Computed values

formula & method & shortest distance across [Å] & interface dipole [eV] \\
\hline
hexagonal Mg (10-10) on top of monoclinic As$_{2}$Te$_{3}$ (100) & r²SCAN+rVV10 & 2.58 & -0.689 \\
P63/mmc Hf(0001) on P63/mmc MoTe2(0001) & r²SCAN+rVV10 & 2.92 & 0.312 \\
cubic RuAl (100) on top of tetragonal BaTe$_{3}$ (100) & r²SCAN+rVV10 & 2.52 & -0.745 \\
P63/mmc Ti3Al(0001) on P4/nmm LaOF(001) & r²SCAN+rVV10 & 2.01 & 1.15 \\